Formula	Space group	Case	Functional	Remark	Result
wurtzite ZnO alloyed with Cd at 8.33% of the cation sites	-	(0001) film, εxx = εyy = -3%, single SQS cell (Zn₄₄Cd₄O₄₈)	DFT (r2SCAN)	the same calculation in r2SCAN+rVV10 missed its lab check	ε∞ (E ⊥ c) 4.50; extraordinary component of the high-frequency dielectric tensor, E ∥ c 4.74
Al(N(CH3)2)(iPr-amd) adsorbed on Al-terminated Ni2Al3(10-11)	-	iPr-amd: N,N'-diisopropylacetamidinate	rev-vdW-DF2	this method missed its lab check	formation energy referenced to solid Al and gas-phase CH₄, NH₃ and H₂ 5.18 eV
wurtzite zinc oxide	P6₃mc	Na-on-Zn substitution paired with an O monovacancy, total spin moment of 0 μB in the +1 charge state and 1 μB in the 0 charge state	hybrid DFT (HSE06)	one charge is never the lowest (negative U); from an extrapolated curve; such values missed their lab check	reorganisation energy λ for q = 0, starting at the q = +1 equilibrium geometry 1.01 eV; Huang–Rhys factor S for relaxation in charge state 0 from the geometry of charge state +1 56
non-crystalline Ga-Zn oxide of metal composition Ga:Zn = 1:1	-	O atom (bonded to 2 Ga and 1 Zn; to 2 Ga and 2 Zn without the defect; 3.40 Å from the defect) at interstitial H (charge -1; as H on metal; nearest metals Zn at 1.6 Å, Zn at 2.2 Å, Zn at 2.4 Å, Zn at 2.8 Å and Ga at 2.8 Å)	HSE06 on r²SCAN geometries	such values missed their lab check; a learned potential made the glass; usually not the lowest form at this charge; includes a lasting rearrangement of the glass	electric quadrupole coupling constant C_Q of the O-17 nucleus 4.59 MHz
zinc-blende gallium phosphide	F4̄3m	Mg-on-Ga substitution paired with a Zn-on-Ga substitution, charge -1, spin 1/2, about Cs symmetry, nucleus: P with 3 Ga at 2.34 to 2.36 Å and 1 Zn at 2.40 Å, 3.68 Å from the atom with the most spin	r²SCAN on HSE06 geometries	probably depends on the cell's size	site spin magnetisation (Voronoi-cell integration) 0.120 electrons
coherent, periodic multilayer of rock-salt-type MgO and ZnO with layers parallel to (001)	-	1 + 1 cation monolayers per repeat, unstressed cell, P4/mmm, pseudocubic axes (a ≤ b), single domain, 0 K, clamped (fixed strain)	DFT (PBEsol)	not checked against measurements; r2SCAN+rVV10 misses the rise in permittivity seen in real (Be,Mg)O films	mean zero-frequency dielectric permittivity ε(0) 16.4; static k value (out of plane) 15.9; static εr (E ∥ a) 16.6; static dielectric constant along b 16.6; static relative permittivity along the c axis 15.9
diamond-cubic germanium	-	Co interstitial, charge state +1, 2 unpaired electrons, free-carrier scattering neglected, defect concentration 1 × 10²⁰ cm⁻³	PBEsol (partly with r²SCAN force constants) + T-matrix and Boltzmann transport	the same calculation in r2SCAN missed its lab check on dopants that give free carriers; leaves out scattering by the defect's spin or reorientation; the host's gap nearly or wholly closes in this functional; sensitive to a small gap between the defect's levels	lattice thermal conductivity reduction at 300 K 33 %; added lattice thermal resistivity Δ(1/κL) at 300 K 9.7 m K/kW
4H-silicon carbide	-	P-on-Si substitution paired with a Si monovacancy, Si(h) and Si(k) sites, total magnetization 1 μ_B (q = -2) and 0 μ_B (q = -3)	DFT (r2SCAN)	such barriers missed their lab check, and real ones can be far lower	classical electron capture barrier at charge -2 from the configuration coordinate diagram 0.01 eV; Marcus activation energy for electron capture by the defect in charge state -2 0.01 eV
single adatom of Hf at a step of type A (square microfacet) on Ir(111)	-	-	DFT (PBEsol)	-	E(step foot) − E(terrace) -1.479 eV
reaction Ni(CH2CHCH2)(Cp)* → Ni(cyclo[CCHCHCHCH])(CH2CHCH2)* + H* on Ni/Si-terminated NiSi(111) precovered with 1.7 CH2CHCH2 per nm²	-	in-plane cell area 1.16 nm²	RPBE//rev-vdW-DF2	the barrier may be far too high, as the path may not begin at the reactant's lowest pose; it binds differently on the clean surface	TS energy shift, covered minus clean surface, gas-referenced 0.13 eV
adsorbate-free W(110)	-	band of the W-F stretch of F bonded to Mo and W (mixed with the antisymmetric Mo-F stretch of F bonded to Mo and W; 3 modes per cell) at the reacting site after the step MoF6 → MoF5* + F*, in-plane cell area of 1.1 nm²	r²SCAN+rVV10	such values missed their lab check in r2SCAN+rVV10; the product may have lower forms	intensity-weighted average harmonic wavenumber 342 cm^-1
zinc-blende gallium arsenide	-	Zn-on-Ga substitution paired with an As monovacancy, charge -1, spin 1/2, about Cs symmetry, nucleus: As with 4 Ga at 2.44 to 2.49 Å, 2.49 Å from the atom with the most spin, mean of 2 alike	DD-PBE0 on HSE06 geometries	this charge is never the stable one	⁷⁵As nuclear quadrupole coupling constant 26.9 MHz; site spin magnetisation (Voronoi-cell integration) 0.058 electrons